Simulation summary

1. CaPdPtAl2 (space group P4/nmm, tetragonal): r²SCAN shortest Pt–Al bond length 2.46 Å, shortest Pd–Al bond length 2.49 Å, shortest Ca–Pt bond length 3.28 Å
2. Au4BiSb (space group Amm2, orthorhombic): r²SCAN formation energy from the elements 0.07 eV per atom
3. Cs4PbMg3F12 (space group R-3m, rhombohedral): r²SCAN calculated electronic band gap 5.88 eV
4. MgCo8 (space group I4/mmm, tetragonal): r²SCAN bare Drude plasma energy 5.51 eV, minimum unscreened plasma energy over polarizations 5.33 eV, first (lowest) plasmon energy 11.76 eV, −ε_1/ε_2 at 633 nm 0.40, solar absorptance at zero transmittance 31 %, VLT (10 nm film) 20 %
5. VCoPdPt (space group I-4m2, tetragonal): r²SCAN average imaginary part of the interband relative permittivity (800–2500 nm) 53
6. LaSbO3 (space group P21/m): HSE06 calculated electronic band gap 2.31 eV
7. Sr3Cr2O8 (space group P1, triclinic): r2SCAN+U conduction-band effective mass 7.50 mₑ
8. Rb3LaSc2Se6 (space group C2/m, monoclinic): r2SCAN+rVV10 shifted to the HSE06 gap RI (λ = 589 nm, ⊥ ab plane) 2.38, real part of the refractive index for E ∥ b at 589 nm 2.58, real part of the refractive index for E ∥ a at 589 nm 2.58
9. C10H10N2O2S (space group Cc, monoclinic): HSE06 calculated smallest valence-to-conduction band separation at the same k-point 4.31 eV, calculated band gap including spin-orbit coupling 4.31 eV
10. AgCu2Cl6 (space group P-1, triclinic): r2SCAN+rVV10 bulk elastic modulus 24 GPa
11. Hf5NbSi4 (space group P4/m, tetragonal): r²SCAN average Bader charge of Hf 1.23 e, average Bader charge of Nb 0.34 e, average Bader charge of Si -1.62 e
12. SrAl2S4 (space group Fddd): r2SCAN shifted to the HSE06 gap static refractive index n(0) 2.08, high-frequency dielectric constant 4.34, refractive index at a wavelength of 589 nm 2.14, Δn (long-wavelength limit) 0.061, birefringence at 589 nm 0.069, reciprocal dispersive power 26
13. Mg5Ag4Ga4 (space group I4/m, tetragonal): r²SCAN average Bader charge of Mg 1.50 e, average Bader charge of Ag -1.69 e, average Bader charge of Ga -0.18 e
14. Na4TlCl5 (space group Immm, orthorhombic): r2SCAN+rVV10 calculated smallest valence-to-conduction band separation at the same k-point 3.32 eV, calculated band gap including spin-orbit coupling 3.04 eV
15. Eu2AgSi3 (space group Fddd): r²SCAN Si 3p PDOS per atom integrated over occupied states 3.0, Si 3p-band center vs. E_F (occupied states) -3.08 eV
16. V3Cr8Al (space group P3m1, trigonal): r²SCAN volume-normalized absorption cross section of a small nanosphere in water (400–700 nm) 7.4 μm²/μm³, volume-normalized absorption cross section of a small nanosphere in water (700–1350 nm) 2.8 μm²/μm³